Calculated properties

Compound  Space group  System  Method  Remark  Result
BaSiF6  R-3m  holes  HSE06 + SOC  -  highest power factor over relaxation time (300 K) 8.1 ×10¹⁰ W/(m K² s); highest power factor over relaxation time (600 K) 18 ×10¹⁰ W/(m K² s); highest power factor over relaxation time (900 K) 22 ×10¹⁰ W/(m K² s)
HgInAsSe  R3m  p-type conduction  r2SCAN + SOC  The undoped crystal's own electrons and holes change the coefficient by 10 μV/K or more up to 10¹⁹ per cm³ at 300 K, up to 10¹⁹ at 600 K and up to 10²⁰ at 900 K, and the second set's often at heavier doping and lower temperature too. Those values, of which some even have their sign reversed, hang on the gap, and on giving electrons and holes the same relaxation time. r2SCAN can close a real gap  highest power factor over relaxation time (with a coefficient of at least 100 microvolt per K, 300 K) 5.0 ×10¹⁰ W/(m K² s); highest power factor over relaxation time (with a coefficient of at least 100 microvolt per K, 600 K) 24 ×10¹⁰ W/(m K² s)
DyAuGe  P63mc  electrons  r2SCAN + SOC  The undoped crystal's own electrons and holes change the coefficient by 10 μV/K or more up to 10²¹ per cm³ at 300 K, up to 10²¹ at 600 K and up to 10²¹ at 900 K, and the second set's often at heavier doping and lower temperature too. Those values hang on the overlap, and on giving electrons and holes the same relaxation time. r2SCAN can close a real gap. In the DFT code and without spin-orbit coupling, HSE06 gives these bands no gap  highest power factor over relaxation time (300 K) 22 ×10¹⁰ W/(m K² s); highest power factor over relaxation time (600 K) 36 ×10¹⁰ W/(m K² s); highest power factor over relaxation time (900 K) 35 ×10¹⁰ W/(m K² s)
CuAu-ordered Ga0.5Al0.5As  -  electrons in the conduction band  r2SCAN + SOC  -  highest power factor over relaxation time (300 K) 11 ×10¹⁰ W/(m K² s); highest power factor over relaxation time (600 K) 41 ×10¹⁰ W/(m K² s); highest power factor over relaxation time (900 K) 84 ×10¹⁰ W/(m K² s)